Calculated properties

Within PBEsol, a sheet of InSbSiTe4 (on the lattice of InSbGeTe4) is found to have an avg. NN distance r_NN of 2.901 Å, a distance between the outermost atomic planes of 10.31 Å and an average of the 6 shortest interatomic distances from the Si site of 2.885 Å.
orthorhombic Sr4Ni5Pd3Sn2Ge6 [No. 42] (in the unit cell of Sr4Pd3Au5Sn2Ge6) was studied in r²SCAN, where its avg. NN distance r_NN equals 2.678 Å and its mean distance between the Ni site and its first-shell neighbors equals 2.597 Å.
Within r2SCAN+D3(BJ), monoclinic C21H12OTe2 [No. 13] is found to have an avg. NN distance r_NN of 1.213 Å and an average of the 2 shortest interatomic distances from the Te site of 2.061 Å.
Within r²SCAN, rhombohedral Ru4NbC3N2 [No. 166] (in the unit cell of Ti4NbC3N2) is found to have an avg. NN distance r_NN of 2.067 Å and an average of the 6 shortest interatomic distances from the Ru site of 2.157 Å.